Computed values

At the DFT-r2SCAN level, V₆WRh [Cmmm] shows a formation energy of -0.20 eV/atom.

At the DFT-r2SCAN level, KEuO₂ [P6₃/mmc] shows a number of 3p electrons per potassium atom in filled states of 5.9, a VBM-referenced center of mass of the occupied K 3p partial DOS of -13.57 eV, a number of 5d electrons per europium atom in filled states of 1.2, a VBM-referenced center of mass of the occupied Eu 5d partial DOS of -2.73 eV, a number of 4f electrons per europium atom in filled states of 6.2 and a VBM-referenced center of mass of the occupied Eu 4f partial DOS of -1.18 eV.